Task: estimate the PBE0-D3(BJ) result for the gas-phase reaction HfCl4(SMe2) → HfCl4 + Me2S.
Answer: Hf-S internuclear distance to the outgoing ligand in the undissociated reactant 2.782 Å, total Wiberg-Mayer bond order to the leaving ligand 0.37, relaxed force constant of the bond that breaks 59 N/m, Bader charge of the leaving ligand in the reactant 0.10 e and non-ZPE-corrected dissociation energy to fragments in their unrelaxed geometries 112 kJ/mol

Task: estimate the PBE0-D3(BJ) result for the gas-phase reaction HfF4(SMe2) → HfF4 + Me2S.
Answer: Hf-S internuclear distance to the outgoing ligand in the undissociated reactant 2.816 Å, total Wiberg-Mayer bond order to the leaving ligand 0.33, relaxed force constant of the bond that breaks 56 N/m, Bader charge of the leaving ligand in the reactant 0.11 e and non-ZPE-corrected dissociation energy to fragments in their unrelaxed geometries 100 kJ/mol

Task: estimate the PBE0-D3(BJ) result for the gas-phase reaction HfCl3(StBu) → HfCl3 + StBu.
Answer: Hf-S internuclear distance to the outgoing ligand in the undissociated reactant 2.375 Å, total Wiberg-Mayer bond order to the leaving ligand 1.17, relaxed force constant of the bond that breaks 219 N/m, Bader charge of the leaving ligand in the reactant -0.48 e and non-ZPE-corrected dissociation energy to fragments in their unrelaxed geometries 409 kJ/mol

Task: estimate the PBE0-D3(BJ) result for the gas-phase reaction Hf(OMe)3(SH) → Hf(OMe)3 + SH.
Answer: Hf-S internuclear distance to the outgoing ligand in the undissociated reactant 2.470 Å, total Wiberg-Mayer bond order to the leaving ligand 0.93, relaxed force constant of the bond that breaks 176 N/m, Bader charge of the leaving ligand in the reactant -0.64 e and non-ZPE-corrected dissociation energy to fragments in their unrelaxed geometries 417 kJ/mol